ZnTi₄N₃ in P6₃/mmc by PBEsol+DMFT at 600 K → magnetic ions' share of the states at the poorer edge of the gap by DMFT, taken as 0 if there is no gap or a wide band sets it 0.00 %